First-principles data

Task: estimate the r²SCAN+rVV10 result for a gain peak (mostly the antisymmetric C-H stretch of CH3 bonded to O) in the infrared difference spectrum (after less before, reacting groups only, field normal to the surface, 20 cm-1 line width) of the step O-H* + O-Hf(OMe)3* → (O)2Hf(OMe)2* + MeOH (earlier: Hf(OMe)4 monomer binds at O-H and loses OMe as MeOH) on a-SiO2 (4.1 OH/nm²) (1.5 nm² per periodic cell) (remark: such values missed their lab check in r2SCAN+rVV10; one small patch, and a learned potential made the glass; the product may have lower forms).
Answer: harmonic frequency ω 3076 cm^-1

Q: What does rev-vdW-DF2 give for the band of the antisymmetric N-H stretch of NH2 bonded to Hf (the lower in wavenumber of 2 such; one mode per cell) at the reacting site before the step N-HfCl(NH2)2* + NH3 → N-Hf(NH2)3* + HCl (earlier: HfCl4 binds at N-H and loses Cl as HCl, then NH3 replaces the grafted group's Cl with NH2, releasing HCl (twice)) on (0001)-oriented β-Si3N4 with 6.0 NH2 and 6.0 NH surface species per nm² (1.5 nm² per periodic cell) (remark: such values missed their lab check in r2SCAN+rVV10)?
A: The harmonic frequency ω is 3398 cm^-1.

Q: What does rev-vdW-DF2 give for the band of the bend of OH bonded to Si (mixed with the Si-O stretch of OH bonded to Si; motion of the slab's own bonds; 5 modes per cell) at the reacting site after the step O-H* + HfCl4 → O-HfCl3* + HCl on OH-terminated Si(111) (one OH per surface Si atom) (1.2 nm² per periodic cell) (remark: an idealized termination; the product may have lower forms)?
A: The intensity-weighted harmonic frequency ΣI_iω_i/ΣI_i is 886 cm^-1.

Q: What does rev-vdW-DF2 give for the band of the O-H stretch of weakly hydrogen-bonded OH bonded to Ga (one mode per cell) at the reacting site before the step O-H* + O-SiH2(NHtBu)* → (O)2SiH2* + tBuNH2 (earlier: SiH2(NHtBu)2 binds at O-H and loses NHtBu as tBuNH2) on a-InGaZnO4 (6.9 OH/nm²) (1.2 nm² per periodic cell) (remark: such values missed their lab check in r2SCAN+rVV10; one small patch, and a learned potential made the glass)?
A: The harmonic frequency ω is 3683 cm^-1.

Q: What does rev-vdW-DF2 give for the band of the bend of OH bonded to Hf (one mode per cell) at the reacting site before the step O-H* + Si2Cl6 → O-Si(SiCl3)Cl2* + HCl (SiCl3 = trichlorosilyl) on OH-covered monoclinic HfO2(-111) (2.3 terminal OH nm⁻², 2.3 bridging OH nm⁻²) (1.3 nm² per periodic cell) (remark: such values missed their lab check in r2SCAN+rVV10)?
A: The harmonic frequency ω is 682 cm^-1.